Simulation summary

Task: estimate the r²SCAN result for H migration by the interstitial mechanism in Si2N2O [Cmc21] (path: the lowest for long-range travel along one line, charge +1) (remark: a rival form or path lies close; not checked against measurements).
Answer: ΔV_m (> 0 if the migration barrier rises under compression) 4.3 Å^3, rate of change of the diffusion barrier with equibiaxial tensile strain in the (001) plane -49 meV/% and strain derivative of the migration barrier for uniaxial stress along [100] (tensile strain positive) 16 meV/%

Q: What does PBEsol on r2SCAN geometries give for Pb on Pd's site in amorphous Pd78Cu6Si16 (mean over sites) (remark: not checked against measurements; a learned potential made the glass)?
A: The substitution energy with bulk Pb and bulk Pd as reference states is 0.52 eV.

Q: What does r²SCAN give for a Ga atom (bonded to 4 O; 3.19 Å from the defect) at an O vacancy holding one H (charge -1; as H on metal; the missing O was bonded to 2 In and 1 Ga; nearest metals In at 1.4 Å, In at 2.1 Å, Ga at 2.7 Å, Ga at 3.2 Å and Zn at 3.2 Å) in amorphous InGaZnO4 of low density (5.53 g/cm³) (remark: not checked against measurements; a learned potential made the glass; it may ionize in a larger cell; metals trap two of the electrons, and in HSE06 such forms are almost never as stable as charge +1; without the cell's charged background, about 0.2 eV higher per unit of positive charge; with the core hole its sign may differ)?
A: The initial-state Ga 1s core-level binding energy shift relative to the Ga average in the defect-free film is -0.20 eV and the Ga 1s binding energy shift without final-state effects, relative to the same atom in the absence of the defect is -0.15 eV.

Task: estimate the transition-state theory on r2SCAN+rVV10 result for the reaction GeH4(g) → GeH3* + H* (dissociative adsorption) at the two atoms of one dimer (bare Si and bare Si) on clean Si(001)-2×1, strained by −1.5% in its plane (2.29 nm² cell) (remark: this method missed its lab check on barriers).
Answer: log10 of the rate constant in s⁻¹ from the adsorbed state at 800 °C 10.5 and log10 of the rate constant in s⁻¹ from the adsorbed state at 1000 °C 10.7

Task: estimate the r2SCAN+rVV10 result for wurtzite-type AlN with magnesium substituted on 8.33% and hafnium on 8.33% of the cation sites ((0001) film at +1% biaxial strain, one quasi-random Al40Mg4Hf4N48 cell).
Answer: effective coordination number of aluminum 4.0, mean bond length around Al 1.904 Å, effective coordination number of magnesium 4.0, mean bond length around Mg 2.065 Å, effective coordination number of hafnium 4.0 and mean bond length around Hf 2.047 Å

Task: estimate the DD-PBE0 on HSE06 geometries result for interstitial H next to interstitial H in MgO [Fm-3m] (charge +1, spin 1/2, about D2h symmetry, nucleus: Mg with 6 O at 2.03 to 2.14 Å, 2.03 Å from the atom with the most spin, mean of 4 alike) (remark: this charge is never the stable one).
Answer: ²⁵Mg quadrupolar coupling constant C_Q -3.58 MHz and Voronoi atomic spin population ρ 0.005 electrons

Q: What does transition-state theory on optB88-vdW//r2SCAN+rVV10 give for tricarbonyl(trimethylenemethane)ruthenium adsorbed on a full inhibitor layer of trimethoxy(propyl)silane (bound by Si(nPr)(OMe)3 → SiC5H13O2* + CH3O*; 1.3 per nm²) on bare TiSi₂(001) in the C54 phase (1.57 nm² cell) (remark: not checked against measurements; the slab has a lower form; with estimated vibrations)?
A: The Arrhenius activation energy for molecular desorption (250 °C) is 0.85 eV, the log10(k_des/s⁻¹) for molecular desorption at 150 °C is 9.1, the log10(k_des/s⁻¹) for molecular desorption at 250 °C is 11.0 and the log10(k_des/s⁻¹) for molecular desorption at 350 °C is 12.3.

Task: estimate the PBE0-D3(BJ)//ωB97X-D3(BJ) result for the gas-phase dissociative electron attachment e⁻ + Si(OMe)3(OCH2CF3) → Si(OMe)3⁻ + OCH2CF3 (remark: not checked against measurements).
Answer: reaction threshold energy from thermochemistry at 0 K 3.82 eV

Q: What does LAK on r2SCAN geometries give for an O atom (bonded to 3 Ga; 3.21 Å from the defect) at an O vacancy (charge 0; the missing O was bonded to 3 Ga; nearest metals Ga at 1.5 Å, Ga at 1.6 Å, Ga at 2.5 Å, Ga at 3.3 Å and Ga at 3.3 Å) in Ga₂O₃ in the amorphous state (remark: such values missed their lab check; a learned potential made the glass)?
A: The nuclear quadrupole coupling constant C_Q of ¹⁷O is 3.69 MHz.

Task: estimate the RPBE result for Ti migration by the vacancy mechanism in fcc Ir [Fm-3m] (path: the lowest for long-range travel, on Ir's site, paired with a vacancy of Ir) (remark: a rival form or path lies close; the same calculation in PBEsol missed its lab check).
Answer: ΔV_m (> 0 if the migration barrier rises under compression) 3.6 Å^3, biaxial strain sensitivity of the activation energy for migration, (111) plane, tension positive, signed minimum over orientations -148 meV/%, highest slope of migration energy vs. tensile biaxial strain in the (111) plane among hop orientations -77 meV/%, lower limit over orientations of the slope of hopping barrier versus tensile strain, uniaxial loading along [100] -176 meV/% and largest (most positive) strain coefficient of the migration energy among orientations, under uniaxial tension along [100] 57 meV/%

Q: What does r2SCAN-D4/SMD//B3LYP-D4 give for the oxidation of the Si-Si bond in the silicon cluster model Si(SiH₃)F₂-SiH₃ by H₂SO₅ in aqueous solution (3 further explicit waters, etchant at 1 mol/L, its parts already together, an alternative to the lowest path found, one-step oxidation) (remark: this method missed its lab check; a structure keeps a stray imaginary mode)?
A: The overall free-energy barrier ΔG‡ (25 °C, largest climb from the reactants or any earlier minimum) is 40.6 kJ mol⁻¹.

Q: What does RPBE give for interstitial carbon at the coincidence boundary between RhAl(110) and the O-terminated (0001) surface of α-quartz SiO₂ (one solute atom per 1.25 nm², matched at 10:6 surface cells, rotated by 0°, SiO2 strained by 0.9% and -1.1%) (remark: not checked against measurements; an idealized interface, with no sites tried inside the SiO2; the partner has distorted)?
A: The E_seg at the most stable site, relative to a bulk RhAl interstitial site (negative = bound) is -3.61 eV.